First-principles data

At the r2SCAN+rVV10 with HSE06 band edges level, an antimony (0001) coating on cadmium fluoride (110) shows an n-type SBH of 1.60 eV.
At the r2SCAN+rVV10 with HSE06 band edges level, P63/mmc Ru(10-10) on I-42d CuBS2(110) (remark: this method failed a lab check: a barrier's change between two metals on one substrate) shows an n-type SBH of 1.28 eV and a p-type SBH of 1.46 eV.
According to r2SCAN+rVV10 with HSE06 band edges, Fm-3m Pb(100) on Pnma Sb2S3(100) (remark: this method failed a lab check: a barrier's change between two metals on one substrate) has an n-type SBH of 0.23 eV and a p-type SBH of 1.56 eV.
At the r2SCAN+rVV10 with HSE06 band edges level, a platinum (001) coating on cadmium fluoride (110) shows an n-type SBH of 1.65 eV.
At the r2SCAN with hybrid band edges level, amorphous Al0.9Ti0.1O0.94N0.4 on GaSb (remark: a learned potential made the glass; this method failed its lab check) shows a conduction band offset (Al<sub>0.9</sub>Ti<sub>0.1</sub>O<sub>0.94</sub>N<sub>0.4</sub> relative to GaSb) of 2.139 eV and a valence band offset (hole barrier) of 2.726 eV.
At the r2SCAN+rVV10 with HSE06 band edges level, a tetragonal VNi<sub>3</sub> (101) contact on rock-salt magnesium oxide (100) (remark: this method failed a lab check: a barrier's change between two metals on one substrate) shows an n-type SBH of 2.21 eV and a p-type SBH of 4.48 eV.
At the r2SCAN+rVV10 with HSE06 band edges level, a bcc tungsten (110) contact on 4H silicon carbide (10-10) (remark: this method failed a lab check: a barrier's change between two metals on one substrate) shows an n-type SBH of 1.59 eV and a p-type SBH of 1.55 eV.
According to r2SCAN with HSE06 band edges, the germanium (100)–Y<sub>2</sub>Au interface (remark: this method failed its lab check) has an n-type SBH of 0.13 eV and a p-type SBH of 0.52 eV.
According to r2SCAN+rVV10 with HSE06 band edges, P-3m1 PdTe2(0001) on Pnma YScO3(110) (remark: this method failed a lab check: a barrier's change between two metals on one substrate) has an n-type SBH of 3.75 eV and a p-type SBH of 2.56 eV.
At the r2SCAN+rVV10 with HSE06 band edges level, monolayer GaS on Al(111) (remark: this method failed a lab check: a barrier's change between two contacts, against spectra) shows an n-type SBH of 0.626 eV and a p-type SBH of 2.648 eV.
According to r2SCAN with HSE06 band edges, SnP3 on H-terminated diamond(111) (remark: this method failed its lab check) has an n-type SBH of 4.82 eV and a p-type SBH of 0.48 eV.
According to r2SCAN with HSE06 band edges, the silicon (100)–erbium monosilicide interface, with B segregated at the interface (remark: this method failed its lab check; 4f levels left out) has an n-type SBH of 0.56 eV and a p-type SBH of 0.56 eV.
At the r2SCAN with HSE06 band edges level, the indium phosphide (110)–niobium-tin interface (remark: this method failed its lab check) shows an n-type SBH of 0.40 eV and a p-type SBH of 0.94 eV.
At the r2SCAN with HSE06 band edges level, the AlGaAs<sub>2</sub> (110)–YPt<sub>2</sub> interface (remark: this method failed its lab check) shows an n-type SBH of 0.91 eV and a p-type SBH of 0.83 eV.
According to r2SCAN with HSE06 band edges, YRh5 on AlN(000-1) (remark: this method failed its lab check) has an n-type SBH of 2.23 eV and a p-type SBH of 3.37 eV.
At the r2SCAN+rVV10 with HSE06 band edges level, a L12 VRh<sub>3</sub> (100) contact on tetragonal zirconia (001) (remark: this method failed a lab check: a barrier's change between two metals on one substrate) shows an n-type SBH of 1.70 eV and a p-type SBH of 3.99 eV.
According to r2SCAN+rVV10 with HSE06 band edges, a δ-Ni<sub>2</sub>Si (001) contact on cubic gadolinium gallium garnet (110) (remark: this method failed a lab check: a barrier's change between two metals on one substrate; 4f levels left out) has an n-type SBH of 1.47 eV and a p-type SBH of 3.73 eV.
At the r2SCAN+rVV10 with HSE06 band edges level, an orthorhombic Cu<sub>2</sub>SnTe<sub>3</sub> (101) contact on trigonal Rb<sub>2</sub>PtC<sub>2</sub> (10-10) (remark: this method failed a lab check: a barrier's change between two metals on one substrate) shows an n-type SBH of 1.35 eV and a p-type SBH of 0.14 eV.
According to r2SCAN with HSE06 band edges, PdCu on c-BN(110) (remark: this method failed its lab check) has an n-type SBH of 2.99 eV and a p-type SBH of 2.79 eV.
According to r2SCAN+rVV10 with HSE06 band edges, an orthorhombic Hf<sub>3</sub>AlN (001) contact on tetragonal calcium hydride iodide (001) (remark: this method failed a lab check: a barrier's change between two metals on one substrate) has an n-type SBH of 0.49 eV and a p-type SBH of 3.43 eV.
According to r2SCAN with HSE06 band edges, the CdZnTe<sub>2</sub> (001)–zirconium digermanide interface (remark: this method failed a lab check: a barrier's change between two contacts on one III–V crystal; this method failed a lab check: a barrier's change between two nitrides or other such compounds on Si or Ge) has an n-type SBH of 0.78 eV and a p-type SBH of 0.70 eV.
According to r2SCAN+rVV10 with HSE06 band edges, a bcc lithium (110) contact on vacancy-ordered double perovskite cesium zirconium chloride (110) (remark: this method failed a lab check: a barrier's change between two metals on one substrate) has an n-type SBH of 0.36 eV and a p-type SBH of 4.57 eV.
At the r2SCAN+rVV10 with HSE06 band edges level, Fm-3m La(111) on P63/mmc Zr2N2S(0001) (remark: this method failed a lab check: a barrier's change between two metals on one substrate) shows an n-type SBH of -0.30 eV and a p-type SBH of 1.74 eV.
According to r2SCAN+rVV10 with HSE06 band edges, a silver (001) coating on tellurium dioxide (100) has an n-type SBH of 1.37 eV.